{"compound": "decomposition of adsorbed RuH(PF2)2(PF3)2 to adsorbed RuH(PF2)2(PF3) and adsorbed PF3 on the Ru(0001) surface", "method": "harmonic transition-state theory on rev-vdW-DF2", "remark": "this method missed its lab check on barriers; a bond is so stretched that an adsorbate may be little more than its pieces; the barrier may be far too high, as the path may not begin at the reactant's lowest pose; the path may not begin at the reactant's pose", "log10(kf/s⁻¹) at 200 °C": 7.4, "log10(kf/s⁻¹) at 300 °C": 8.3, "log10(kf/s⁻¹) at 400 °C": 8.8}
{"compound": "the reaction CH2CH* → CH2* + CH* on Mo(111)", "method": "harmonic transition-state theory on rev-vdW-DF2", "remark": "this method missed its lab check on barriers", "log10(kf/s⁻¹) at 200 °C": 7.5, "log10(kf/s⁻¹) at 300 °C": 8.5, "log10(kf/s⁻¹) at 400 °C": 9.2, "log10 of the reverse rate constant in s⁻¹ at 300 °C, per site at unit coverages": 5.1}